Formula	Space group	System	Theory	Result
Rh2In2Sn	P-3m1	(0001) surface	RPBE	energy of carbon adsorption with the revised Perdew–Burke–Ernzerhof (RPBE) functional 3.98 eV; ΔE_CH$_{3}$* (RPBE) 0.97 eV; difference in adsorption energy (C minus CH$_{3}$) calculated with the RPBE functional 3.02 eV
MoNi$_{2}$P$_{3}$	P$\bar{6}$m2	(10$\bar{1}$3) slab	RPBE	energy of carbon adsorption with the revised Perdew–Burke–Ernzerhof (RPBE) functional 2.26 eV; energy of oxygen adsorption with the revised Perdew–Burke–Ernzerhof (RPBE) functional -0.19 eV; RPBE adsorption energy of C relative to that of O 2.45 eV
ZrPdSb	Pnma	(210) slab	RPBE	energy of carbon adsorption with the revised Perdew–Burke–Ernzerhof (RPBE) functional 2.33 eV; ΔE_CO* (RPBE) -0.99 eV; difference in adsorption energy (C minus CO) calculated with the RPBE functional 3.32 eV
PtB (platinum monoboride)	P$\bar{3}$m1	(0001) slab	RPBE	energy of carbon adsorption with the revised Perdew–Burke–Ernzerhof (RPBE) functional 3.54 eV; ΔE_CH$_{3}$* (RPBE) 0.31 eV; difference in adsorption energy (C minus CH$_{3}$) calculated with the RPBE functional 3.23 eV